Crystal & Space group & Case & Functional & Remark & Result \\
\hline
breaking of the Si-N bond by F⁻(aq) in silicon nitride modeled as the cluster SiF$_3$-NHSiF$_3$ & - & 3 additional explicit water molecules, 1 M etchant, associative mechanism & ωB97M-V/C-PCM//B3LYP-D4 & this method missed its lab check & TS4 Gibbs energy ΔG referenced to the separate reactants at 25 °C (Si–N bond rupture) -58.6 kJ/mol; product-complex free energy at 25 °C, referenced to the free reactants -80.0 kJ/mol \\
the reaction SiFI2* → SiI2* + F* on Co/Si-terminated CoSi2(110) & - & - & rev-vdW-DF2 & - & breaking F-Si bond distance at the TS 2.16 angstrom; ν$_{imag}$ of the transition state (magnitude, slab frozen) 149 cm-1; net charge on the adsorbate at the saddle point (Bader partitioning) -0.51 e; zero-point energy contribution to the forward activation barrier -0.02 eV \\
aqueous [Au(C3H4N2)2]⁺ & - & linear, singlet, ligand bound by 2 ring N, protonated at ring N ×2; ligand, in any protonation state: imidazole & B3LYP-D4/C-PCM with no outer waters & - & bond length d(Au–N) to the ligand's ring donor atom 2.030 angstrom \\
amorphous InGaZnO$_4$ surface with 6.9 OH groups per nm² & - & band of the Ti-O stretch of OH bonded to Ga and Ti (mixed with the Ga-O stretch of O bonded to Ga and Ti; one mode per cell) at the reacting site after the step O-H* + TiCl4 → O-TiCl3* + HCl, lateral cell size 1.2 nm² & PBEsol & one small patch, and a learned potential made the glass; the product may have lower forms & bond length averaged over the stretching bonds 2.026 angstrom \\
hydroxylated monoclinic HfO2(-111), with 2.3 terminal OH and 2.3 bridging OH per nm² & - & reaction O-H* + Cu(hfac)(vtms) → O-Cu(vtms)* + Hhfac (first ligand exchange; vtms = vinyltrimethylsilane), 1.31 nm² cell & ωB97M-V//r2SCAN+rVV10 & r2SCAN+rVV10 missed its lab check on barriers; a higher saddle may lie on the way; a lower path may exist; other bonds change too; the path ends above the lowest product, and the step's own rise may be far lower & overall kinetic barrier for reaction and desorption (largest cumulative climb between any state and a later one) 2.88 eV \\
ordered Hf$_{0.5}$Zr$_{0.5}$O$_2$ & Pc, no. 7 & La$_{\mathrm{Zr}}$–La$_{\mathrm{Zr}}$, polar orthorhombic phase, Hf and Zr in alternate (001) planes, charge -1, spin 1/2, about C1 symmetry, nucleus: La with 8 O at 2.23 to 2.97 Å, part of the defect, 5.79 Å from the atom with the most spin & HSE06 & this charge is never the stable one & net unpaired spin inside the atomic Voronoi polyhedron 0.000 electrons \\
Si vacancy near the SiO$_2$/relaxed Si$_{0.5}$Ge$_{0.5}$(001) interface & - & 8.9 Å into Si$_{0.5}$Ge$_{0.5}$ from interface 2, site bonded to 2 Ge + 2 Si, E$_F$ at the Si$_{0.5}$Ge$_{0.5}$ VBM, against Si & HISS & one site in one model; a nearby site is lower; a lower state of another sort isn't counted; not checked against measurements & E$_f$ (q = -3) 6.96 eV \\
Y/V co-substituted Pca2₁ Hf$_{0.5}$Zr$_{0.5}$O$_2$ (Y on 9.38% of cation sites, V on 9.38% of cation sites) & - & σ = 0, Hf$_{13}$Zr$_{13}$Y$_3$V$_3$O$_{64}$ SQS (one configuration), homogeneous P reversal through P4_2/nmc & LDA & the same calculation in r2SCAN+rVV10 missed its lab check; the polar phase is strongly distorted; real films switch at far lower fields & intrinsic E$_c$ from the steepest slope of the path (forward) 12.5 MV/cm; E$_c$,int from the path's maximum slope, backward direction 10.5 MV/cm \\
cubic platinum dialuminide & Fm$\bar{3}$m, no. 225 & unsupported Ø 0.94 nm nanowire with [100] axial orientation, made, 24 atoms per unit cell, composition Al$_{16}$Pt$_8$, T = 300 K, transport along the wire axis & RPBE on rescaled r2SCAN geometries & not checked against measurements & ballistic conductance 5.27 G₀; ballistic conductance per unit area 0.572 ×10¹⁵ S/m²; ratio of ballistic conductance per cross-sectional area to that of the bulk 0.636; σ/σ$_{bulk}$ in the constant relaxation time approximation with τ = τ$_{bulk}$ 0.405 \\
polar o-Hf$_{0.5}$Zr$_{0.5}$O$_2$ with 6.25% of the cations replaced by Sn & - & (111) film, -2% biaxial strain, Hf$_{15}$Zr$_{15}$Sn$_2$O$_{64}$ SQS cell, single domain, axis 1 = long axis, axis 3 ∥ P (fluorite reference) & PBEsol & not checked against measurements & elastic stiffness C$_{44}$ 89 GPa; elastic stiffness C$_{55}$ 94 GPa; elastic stiffness C$_{66}$ 134 GPa \\
amorphous Ga-Zn oxide (Ga:Zn = 1:1) & - & O atom (bonded to 2 Ga and 2 Zn; to 2 Ga and 1 Zn without the defect; 3.59 Å from the defect) at an O vacancy (charge +2; the missing O was bonded to 2 Ga and 1 Zn; nearest metals Zn at 2.1 Å, Ga at 2.1 Å, Ga at 2.5 Å, Ga at 3.1 Å and Ga at 3.7 Å) & LAK on r2SCAN geometries & such values missed their lab check; a learned potential made the glass; includes a lasting rearrangement of the glass & C_Q (e²qQ/h) of ¹⁷O 2.43 MHz \\
beta-silicon nitride & P6$_3$/m, no. 176 & Tc$_{\mathrm{Si}}$ center, charge 0, spin 1/2, about Cs symmetry, nucleus: N with 2 Si at 1.70 to 1.72 Å and 1 Tc at 1.87 Å, 1.87 Å from the atom with the most spin & PBEsol on HSE06 geometries & - & ¹⁴N Fermi contact hyperfine constant -1.97 MHz; axial part b of the ¹⁴N hyperfine interaction (A∥ = a$_{iso}$ + 2b) -0.27 MHz; C$_Q$(¹⁴N) 0.71 MHz; net unpaired spin inside the atomic Voronoi polyhedron 0.005 electrons \\
bilayer van der Waals heterostructure of MgBr$_2$ on SnSe$_2$ in the antiparallel AbC AcB configuration & - & bottom-up stacking notation, uppercase anions, strained into a commensurate 1×1 cell & rev-vdW-DF2 & not checked against measurements & change in electrostatic potential from the bottom vacuum to the top vacuum 151.1 mV; interlayer shear mode frequency in the rigid-layer approximation 14.1 cm-1; layer-breathing phonon frequency with the layers treated as rigid 28.7 cm-1 \\
aqueous cleavage of the Si-C bond of SiF3-CH2SiH3 (a cluster model of SiC or SiCO) by water (helped by ethylenediamine) & - & 3 additional explicit water molecules, 1 M etchant, associative mechanism & ωB97M-V/SMD//B3LYP-D4 & this method missed its lab check & contribution of the gas-phase electronic energy to Δ‡G at T = 25 °C 269.6 kJ/mol; continuum solvation term of the activation Gibbs energy ΔG‡ at 25 °C -133.0 kJ/mol; zero-point energy contribution to the Gibbs free energy of activation at 25 °C -5.5 kJ/mol; thermal enthalpy contribution to the Gibbs free energy of activation at 25 °C -2.8 kJ/mol; entropy correction (-TΔS) to the Gibbs activation energy at 25 °C 6.2 kJ/mol \\
amorphous oxide of Ga and Zn in the atomic ratio 5:1 & - & O atom (bonded to 2 Ga and 1 Zn; 3.71 Å from the defect) at an O vacancy (charge 0; the missing O was bonded to 3 Ga; nearest metals Ga at 1.5 Å, Ga at 1.6 Å, Ga at 2.2 Å, Ga at 3.1 Å and Zn at 3.5 Å) & r²SCAN & such values missed their lab check; a learned potential made the glass; the sign means little, as η is near 1 & C_Q (e²qQ/h) of ¹⁷O 5.21 MHz; EFG asymmetry parameter η 0.98 \\
hydroxylated anatase TiO$_2$(001) at a terminal OH coverage of 4.7 nm⁻² & - & C atom (in C4H8O; bonded to 2 H and 2 C; one of 2 alike) of reacted butanal (turned into C4H9O2 (with OH from the slab, on Ti)), θ = 0.78 nm⁻² & r2SCAN on r2SCAN+rVV10 geometries & the real surface's full reconstruction is left out; other products may be lower & ground-state Bader charge of C 0.09 e; QTAIM charge of C in the presence of the core hole, including the hole's charge -1.06 e; Bader electron gain ΔN of the adsorbate in response to core ionization (overestimates the transferred charge) 0.14; range (max − min) of C 1s shifts over like atoms in the initial-state approximation 0.22 eV \\